Calculated properties

Within r²SCAN with HSE06 band edges, a Li substitutional on Cd in CdSO4·H2O (P21/c) (remark: further charges may be stable) is found to have an E_ZPL (electron capture, initial charge 0) of 3.87 eV, a relaxation energy for electron capture in charge state 0 of 1.38 eV, an average phonon energy for electron capture in charge state 0 of 113 meV, a classical barrier for nonradiative electron capture in the 0 charge state of 1.12 eV, a PL peak position for radiative electron capture by the 0 charge state of 2.49 eV and a spectral width of the emission at T = 300 K (e⁻ capture, initial q = 0) of 0.94 eV.

A Li substitutional on Ca in rhombohedral Ca3SiO5 (R3m) (Wyckoff site 9b, x = 0.18, y = 0.82, z = 0.55) was studied in r²SCAN with HSE06 band edges (remark: further charges may be stable; The perfect crystal gains by a distortion that a defect or a carrier set off in another calculation, so it is probably unstable at 0 K, and these numbers are for the undistorted form), where its E_ZPL (electron capture, initial charge 0) equals 3.39 eV, its relaxation energy for electron capture in charge state 0 equals 1.22 eV, its average phonon energy for electron capture in charge state 0 equals 56 meV, its lower-bound estimate of the Huang–Rhys parameter S for electron trapping in charge state 0 equals 21.8, its classical barrier for nonradiative electron capture in the 0 charge state equals 0.96 eV and its PL peak position for radiative electron capture by the 0 charge state equals 2.17 eV.